DFT results

We ran CCSD(T)//PBE0-D3(BJ) on the gas-phase reaction GeCl3(NHiPr) → GeCl3(NH2) + propene (remark: not checked against measurements) and found that its heat of reaction at 298 K (ΔH, negative if exothermic) is 70.9 kJ/mol. We ran r2SCAN meta-GGA on a free-standing [001] nanowire (d = 0.74 nm) of NiSi [#62] (20-atom Ni<sub>10</sub>Si<sub>10</sub> repeat unit) (remark: this method missed its lab check on elements' work functions; partly reconstructed from the ideal cut) and found that its workfunction ϕ is 4.66 eV. We ran r2SCAN meta-GGA on an O atom (bonded to 4 Zn; 3.41 Å from the defect) at interstitial H (charge -1; as H on metal; nearest metals Zn at 1.6 Å, Zn at 1.9 Å, Zn at 2.4 Å, Zn at 2.4 Å and Zn at 2.9 Å) in amorphous ternary oxide containing indium and zinc in a mole ratio of 1 to 5 (remark: not checked against measurements; a learned potential made the glass; usually not the lowest form at this charge; without the cell's charged background, about 0.2 eV higher per unit of positive charge; with the core hole its sign may differ) and found that its initial-state O 1s core-level binding energy shift relative to the O average in the defect-free film is 0.14 eV and its defect-induced initial-state shift in the O 1s binding energy of the same atom is -0.03 eV. We ran r2SCAN meta-GGA on an In atom (bonded to 6 O; 2.60 Å from the defect) at interstitial H (charge +1; as a hydroxyl; nearest metals In at 2.6 Å, Zn at 2.7 Å, In at 2.7 Å, Ga at 2.7 Å and In at 2.8 Å) in amorphous InGaZnO_x (In/Ga/Zn molar ratio 3/1/1) (remark: not checked against measurements; a learned potential made the glass; without the cell's charged background, about 0.2 eV higher per unit of positive charge; with the core hole its sign may differ) and found that its initial-state In 1s core-level binding energy shift relative to the In average in the defect-free film is 0.15 eV and its defect-induced initial-state shift in the In 1s binding energy of the same atom is 0.23 eV. When HfCl4 adsorbed on a full inhibitor layer of butylamine (bound by BuNH2 → C4H10N* + ½ H2; 6.1 per nm²) on clean (110) surface of tungsten (1.48 nm² surface unit cell) is calculated with r²SCAN+rVV10 (remark: not checked against measurements), the adsorption energy for molecular (undissociated) adsorption, negative if favorable is -0.34 eV. When an O atom (bonded to 4 In; 3.26 Å from the defect) at interstitial H (charge -1; as a hydroxyl; nearest metals In at 2.4 Å, In at 2.6 Å, In at 2.7 Å, In at 2.8 Å and Ga at 3.1 Å) in amorphous ternary oxide containing indium and gallium in a mole ratio of 2 to 1 is calculated with HSE06 on r²SCAN geometries (remark: such values missed their lab check; a learned potential made the glass; metals trap two of the electrons, and in HSE06 such forms are almost never as stable as charge +1; the sign means little, as η is near 1), the nuclear quadrupole coupling constant C_Q of ¹⁷O is 1.79 MHz. When the reaction MeCpH* → (MeCp)* + H* on Ir(211) (MeCpH: 1-methylcyclopentadiene) is calculated with harmonic transition-state theory on optB88-vdW//rev-vdW-DF2 (remark: the same calculation in rev-vdW-DF2 missed its lab check on barriers), the log10 of the forward rate coefficient in s⁻¹ at 200 °C is 5.5, the log10 of the forward rate coefficient in s⁻¹ at 300 °C is 6.8, the log10 of the forward rate coefficient in s⁻¹ at 400 °C is 7.7, the log10 k<sub>b</sub> (s⁻¹ per site, unit coverages) at 300 °C is 3.8 and the log₁₀ of the surface reaction probability per collision from the gas phase at 300 °C is 0.0. When a surface Ru atom (bonded to 6 Al and 4 Ru, and to Ti of the adsorbate; 0.2 Å below the adsorbate-free surface's top heavy atom) beside intact adsorbed TiCl4 on pristine RuAl(110) (at a coverage of 1.00/nm²) is calculated with r²SCAN+rVV10 (remark: partly dissociated, with a bond stretched by over 18%; at best metastable, as a reacted form is lower), the shortest Ru–Al bond length is 2.54 angstrom, the Ru-Al bond length (max) is 2.63 angstrom, the shortest Ru–Ru bond length is 2.82 angstrom, the max. Ru-Ru bond distance is 2.94 angstrom and the ruthenium–titanium bond distance to the adsorbate is 2.11 angstrom. We ran RPBE on rescaled rev-vdW-DF2 geometries on one F-for-Si substitution 2.5 Å deep in tetragonal WSi<sub>2</sub>(112) with Si termination (remark: the same calculation in rev-vdW-DF2 missed its lab check on pure metals; metastable, as the impurity lies over 1 eV lower away from the site) and found that its E<sub>f</sub>(F_Si) vs. HF(g) − 0.5 H<sub>2</sub>(g) and solid Si is 3.65 eV and its E<sub>seg</sub> (vs. equivalent site 4.4 Å deep, negative when this site is preferred) is -0.10 eV. When one Ni atom on free-standing monolayer 1H-MoSe2 with two neighbouring empty Se columns (where it lands) is calculated with r²SCAN+rVV10 (remark: this method missed its lab check), the perpendicular distance from the mid-plane of the sheet is 1.14 angstrom. When F incorporated on the C sublattice neighboring a C vacancy defect in 4H-SiC (4H structure, complex on a C k-site and a second C k-site, net charge +2, spin state S = 1/2, approximate point group C1) is calculated with HSE06 hybrid DFT, the net unpaired spin on all carbon atoms combined is 0.34 electrons, the net unpaired spin on all fluorine atoms combined is 0.00 electrons and the net unpaired spin on all silicon atoms combined is 0.67 electrons. When an O atom (bonded to 2 In and 2 Ga; 3.73 Å from the defect) at interstitial H (charge +1; as a hydroxyl; nearest metals In at 2.6 Å, In at 2.7 Å, In at 2.7 Å, In at 3.0 Å and Ga at 3.0 Å) in amorphous ternary oxide containing indium and gallium in a mole ratio of 1 to 1 is calculated with r2SCAN meta-GGA (remark: such values missed their lab check; a learned potential made the glass; includes a lasting rearrangement of the glass), the nuclear quadrupole coupling constant C_Q of ¹⁷O is 2.66 MHz and the electric field gradient asymmetry parameter is 0.55. We ran r²SCAN ΔSCF on HSE06 geometries on an O atom (bonded to 2 Al at 1.80 to 1.88 Å and 1 Zn at 1.90 Å; 2.8 Å from the defect's centre; 0.1 Å into the amorphous InGaZn4O7 from the interface) at C on O's site with added H (charge +4; spin moment 1 μB; 1.6 Å into the amorphous InGaZn4O7 from the interface) in a stack of amorphous InGaZn<sub>4</sub>O<sub>7</sub> with an amorphous Al<sub>2</sub>O<sub>3</sub> overlayer (remark: atoms' shifts narrowly missed their lab check; one small model of the interface; the mean of any spin-split line; includes a wider rearrangement of the stack; a lower structure may be missing) and found that its O 1s chemical shift from the average binding energy in the bulk-like region of the amorphous InGaZn<sub>4</sub>O<sub>7</sub> in the absence of the defect is 0.90 eV. When a Zn atom (bonded to 4 O; 3.67 Å from the defect) at interstitial H (charge -1; as H on metal; nearest metals Ga at 1.6 Å, Ga at 2.0 Å, Ga at 2.8 Å, Zn at 3.3 Å and In at 3.4 Å) in InGaZnO<sub>4</sub> (amorphous, low density, 4.75 g/cm³) is calculated with HSE06 on r²SCAN geometries (remark: such values missed their lab check; a learned potential made the glass; usually not the lowest form at this charge), the ⁶⁷Zn NMR quadrupolar coupling parameter C_Q is 31.8 MHz. We ran harmonic transition-state theory on rev-vdW-DF2 on Al(acac)I* → Al(acac)* + I* on the Al/Rh-terminated RhAl(110) surface (acac: acetylacetonate) (remark: this method missed its lab check on barriers; an earlier saddle may be higher) and found that its log10 k<sub>b</sub> (s⁻¹ per site, unit coverages) at 300 °C is 10.0. We ran r²SCAN-D4/SMD//B3LYP-D4 with 12 explicit outer waters on aqueous complex formation ([Cd(H<sub>2</sub>O)<sub>7</sub>]^2+ + CH<sub>2</sub>N<sub>5</sub>^- = [Cd(CH<sub>2</sub>N<sub>5</sub>)(H<sub>2</sub>O)<sub>5</sub>]^+ + 2 H<sub>2</sub>O) (ligand, in any protonation state: 5-aminotetrazolate) (remark: the same calculation in ωB97M-V/SMD missed its lab check; the method's mean absolute error on like measurements is 1.9 log units) and found that its log10 of the stability constant at 25 °C is 5.3.